cobalt disilicide (CoSi2), close-packed B-type step (triangular microfacet) on the (111) surface, CaF2 type, unreconstructed, intact Si-Co-Si terrace layer, step height 1 layer, vicinal plane (553), terrace width 14.1 Å, 3rd lowest-energy edge (PBEsol, midpoint μ), min. CN = 4 at Co, ΔN_Si = −1 per period vs. bulk + terraces, for Si with CN = 8 (r_cut = 2.76 Å) / DFT-PBEsol / displacement u_⊥ from the bulk lattice site (normal to the vicinal plane, positive outwards) -0.12 Å / average change from bulk in the lengths of bonds to neighboring atoms -2.4 %